Compound, Case, Functional, Calculated largest energy gap near the Fermi level [eV], Calculated E_LUMO − E_HOMO [eV]
LiNbO3-type zinc metagermanate, "zirconium atom occupying a zinc lattice site, 1 in 8", revPBE0, 4.157, 4.157